DFT results

Q: What does r2SCAN give for the (100) surface of SrPdNiSb2 in P4/nmm (9.0 Å film)?
A: The density of states within about 0.2 eV of the Fermi energy is 0.485 states/eV per atom.

Task: estimate the r2SCAN result for a cubic Mo₃Ta(110) slab in Fm3̄m, #225 (13.4 Å thick film) (remark: doubtful).
Answer: density of states within about 0.2 eV of the Fermi energy 0.622 states/eV per atom

Q: What does HSE12s give for a tetragonal SnNi₆Te₂(100) slab in I4mm, #107 (3.7 Å thick film)?
A: The density of states within about 0.2 eV of the Fermi energy is 0.464 states/eV per atom.

Task: estimate the BEEF-vdW result for hexagonal Ga₃NiRh₂Zr₃ in P6̄2m, #189.
Answer: density of states within about 0.2 eV of the Fermi energy 0.565 states/eV per atom

Q: What does LDA give for an orthorhombic Ru₂WV₃(010) slab in Cmmm, #65 (19.1 Å thick film)?
A: The density of states within about 0.2 eV of the Fermi energy is 0.829 states/eV per atom.

Task: estimate the PBEsol result for the (100) surface of LaNbPO in P4/nmm (6.0 Å film).
Answer: density of states within about 0.2 eV of the Fermi energy 0.788 states/eV per atom

Q: What does HISS give for HfPd4Zn5 in P4/mmm?
A: The density of states within about 0.2 eV of the Fermi energy is 0.281 states/eV per atom.

Task: estimate the r2SCAN result for a tetragonal AlGaZn₂Ca(100) slab in I4̄m2, #119 (8.1 Å thick film) (remark: doubtful).
Answer: density of states within about 0.2 eV of the Fermi energy 0.388 states/eV per atom

Task: estimate the LDA result for a monoclinic CuAuSr₂(100) slab in P2₁/m, #11 (11.5 Å thick film).
Answer: density of states within about 0.2 eV of the Fermi energy 0.494 states/eV per atom

Q: What does r2SCAN+rVV10 give for Ni3Cu4 in C2/m?
A: The density of states within about 0.2 eV of the Fermi energy is 0.738 states/eV per atom, the spin polarisation in the vicinity of the Fermi level is -49.53 % and the largest local magnetic moment (spin contribution) is 0.509 μ_B.

Q: What does optB88-vdW give for monoclinic SnIrTe₄ in C2/m, #12?
A: The density of states within about 0.2 eV of the Fermi energy is 0.408 states/eV per atom.

Q: What does r2SCAN give for tetragonal Fe₅Si in P4/mmm, #123?
A: The density of states within about 0.2 eV of the Fermi energy is 0.482 states/eV per atom, the spin polarisation in the vicinity of the Fermi level is -28.99 % and the largest local magnetic moment (spin contribution) is 2.806 μ_B.

Task: estimate the HSE06 result for a tetragonal RuW₄Ta₅(110) slab in P4/mmm, #123 (4.5 Å thick film).
Answer: density of states within about 0.2 eV of the Fermi energy 0.919 states/eV per atom

Task: estimate the r2SCAN+rVV10 result for Mn2FeSn in F-43m.
Answer: density of states within about 0.2 eV of the Fermi energy 1.039 states/eV per atom, avg. Fermi velocity vF 2.687 10⁵ m/s, spin polarisation in the vicinity of the Fermi level -59.76 % and largest local magnetic moment (spin contribution) 3.623 μ_B

Q: What does LDA give for monoclinic HfSbTe₄ in C2/m, #12?
A: The density of states within about 0.2 eV of the Fermi energy is 0.459 states/eV per atom.

Task: estimate the PBEsol result for the (100) surface of Hf2ZrNbN4 in I-4m2 (11.2 Å film).
Answer: density of states within about 0.2 eV of the Fermi energy 0.348 states/eV per atom

Task: estimate the LDA result for a tetragonal Ni₂Sc₃Mg(110) slab in P4/mmm, #123 (8.9 Å thick film).
Answer: density of states within about 0.2 eV of the Fermi energy 0.843 states/eV per atom

Q: What does vdW-DF3-opt1 give for a trigonal AlCu₄(0001) slab in P3̄m1, #164 (20.3 Å thick film)?
A: The density of states within about 0.2 eV of the Fermi energy is 0.371 states/eV per atom.

Task: estimate the HSEsol result for the (001) surface of CoNi2Se4 in C2/m (15.9 Å film).
Answer: density of states within about 0.2 eV of the Fermi energy 0.484 states/eV per atom

Task: estimate the rev-vdW-DF2 result for the (110) surface of Sc2PdAg in Fm-3m (7.0 Å film).
Answer: density of states within about 0.2 eV of the Fermi energy 0.973 states/eV per atom

Q: What does r2SCAN+D3(BJ)-ATM give for a hexagonal GaV₄MgC₂(112̄0) slab in P6̄m2, #187 (7.3 Å thick film)?
A: The density of states within about 0.2 eV of the Fermi energy is 0.727 states/eV per atom.

Q: What does TM give for tetragonal Pt₃V₂ in I4/mmm, #139?
A: The density of states within about 0.2 eV of the Fermi energy is 0.716 states/eV per atom.

Task: estimate the BLYP result for the (10-10) surface of La3CoAl3Si2 in P-62m (18.4 Å film).
Answer: density of states within about 0.2 eV of the Fermi energy 0.542 states/eV per atom

Task: estimate the r2SCAN+SOC result for a cubic IrGe₂(110) slab in Fm3̄m, #225 (4.2 Å thick film).
Answer: density of states within about 0.2 eV of the Fermi energy 0.494 states/eV per atom